{"formula": "TiGaGe", "sg": "Cmcm", "xc": "linear response in r²SCAN", "EPC constant λ": 0.41}
{"formula": "YMn2O6", "sg": "P-31m", "case": "(10-10) surface plane", "xc": "r²SCAN", "E_vac − EF [eV]": 6.9}
{"formula": "Ba6ThO8", "sg": "Fm-3m", "xc": "HSE", "theoretical E_gap [eV]": 4.1}
{"formula": "PtCuGa4", "sg": "P4/mmm", "xc": "GGA-PBEsol", "E_f [eV per atom]": -0.3}
{"formula": "KAg2As2", "sg": "I4/mmm", "xc": "r²SCAN, with independent particles", "k_film(193 nm)": 1.64, "thin-film refractive index (n) at λ = 193 nm": 1.62}
{"formula": "chalcopyrite ZnSiAs2", "xc": "MPB, on r²SCAN with the gap of HSE06", "remark": "the shortest wavelength that was tried", "shortest wavelength with anomalous dispersion in a waveguide [nm]": 779}
{"formula": "ScRhSi", "sg": "Pnma", "case": "no spin", "xc": "r²SCAN", "mass density [g/cm³]": 6.12, "energy of cohesion [eV per atom]": 5.89, "DOS at the Fermi level [per eV per atom]": 0.348}
{"formula": "ZrGe2O6", "sg": "Pbcn", "xc": "r²SCAN", "modulus of rigidity [GPa]": 119, "E [GPa]": 304}
{"formula": "BiSc(BO3)2", "sg": "R-3", "xc": "r²SCAN+rVV10", "volume [Å³/atom]": 11}
{"formula": "perovskite ScVO3", "xc": "Boltzmann equation in the hybrid HSE06", "remark": "without scattering by spins", "κL anisotropy (max/min) at 300 K from the HSE06 phonon BTE": 1.30, "κL along the lowest-κ direction at 300 K (HSE06, BTE) [W/(m·K)]": 4.12, "orientationally averaged κph at T = 300 K from the BTE with HSE06 force constants [W/(m·K)]": 4.59, "orientation-averaged phonon thermal conductivity at 300 K for a crystallite size of 50 nm, calculated with the HSE06 hybrid functional [W/(m·K)]": 3.4}
{"formula": "Mg2TeSe", "sg": "R3m", "xc": "Boltzmann equation in r²SCAN", "fractional contribution of intermode tunnelling to κph at T = 300 K from the phonon Boltzmann equation in r2SCAN [%]": 0.46, "κph anisotropy ratio (max/min, 300 K, r2SCAN-BTE)": 1.24, "300 K lattice thermal conductivity (LTC) in the lowest-κ direction from r2SCAN Boltzmann transport calculations [W/(m·K)]": 11.33, "mean relative phonon linewidth at 300 K (BTE, r2SCAN) [%]": 0.83, "κl,avg at T = 300 K (r²SCAN) [W/(m·K)]": 13.2}
{"formula": "Sb2TeS2", "sg": "C2/m", "case": "(100) surface plane", "xc": "r²SCAN+rVV10", "surface energy [J/m²]": 0.2}
{"formula": "Hf2N", "sg": "P42/mnm", "xc": "r²SCAN", "volume [Å³/atom]": 15}
{"formula": "NaBa4Cd3", "sg": "Pmmm", "case": "(001) surface plane", "xc": "r²SCAN", "surface energy [J/m²]": 0.4}
{"formula": "Zn2SiTe4", "sg": "I-42m", "case": "(101) surface plane", "xc": "r²SCAN", "VBM depth below vacuum [eV]": 5.4}
{"formula": "InGa3N4", "sg": "I-42m", "xc": "HSE", "net magnetic moment μ [μB per atom]": 0.0}
{"formula": "YTiN2", "sg": "R-3m", "xc": "r²SCAN", "mass density [g/cm³]": 5.83, "energy above the lowest-energy combination of other phases [meV atom⁻¹]": 122, "energy of cohesion [eV per atom]": 6.42, "DOS at the Fermi level [per eV per atom]": 0.33}
{"formula": "Sc3PtSi3", "sg": "Pnma", "case": "(201) surface plane", "xc": "r²SCAN", "E_vac − EF [eV]": 3.6}
{"formula": "PuIr3B2", "sg": "P6/mmm", "xc": "Meep, on r²SCAN", "photomask dense-line image contrast [%]": 97.4, "mask-induced best-focus difference between two pitches [nm]": 5.8}
{"formula": "La11Mg9Co4", "sg": "Cmmm", "xc": "r²SCAN", "hyperbolic bandwidth [eV]": 0.00, "chroma √(a*² + b*²)": 4, "CIE 1976 lightness (L*)": 80.8, "CIELAB red–green component": -1, "b* (yellowness/blueness)": 3, "minimum ħω_p over polarizations [eV]": 1.65}
{"formula": "TaMn2Pd9", "sg": "P4/mmm", "case": "gap: HSE06", "xc": "r²SCAN, with independent particles", "thickness needed to block 193 nm light to OD 3 [nm]": 61, "thin-film refractive index (n) at λ = 193 nm": 1.09, "k_film(193 nm)": 1.84}
{"formula": "Sr2Nb2O7", "sg": "Cmcm", "case": "(010) surface plane", "xc": "r²SCAN", "VBM depth below vacuum [eV]": 6.7}
{"formula": "SrGa2As2", "sg": "P21/c", "xc": "r²SCAN+rVV10 with the gap of HSE06, with independent particles", "maximum principal long-wavelength index of refraction": 3.49, "E0 (Wemple-DiDomenico model) [eV]": 3.5}
{"formula": "Ag2MgGeS4", "sg": "I-4", "case": "bands: hse06, direction: fastest, kelvin: 300, field: 100, length: 50, mass: 0.24, screening: 0.07", "xc": "ensemble Monte Carlo (on r²SCAN's valleys corrected by HSE06, with an input set by hand)", "remark": "with an input chosen by hand", "electron v_avg from x = 0 to 50 nm under an applied field of 100 kV/cm [10⁷ cm/s]": 1.48, "electron mobility parallel to the electric field (Monte Carlo) [cm² V⁻¹ s⁻¹]": 270}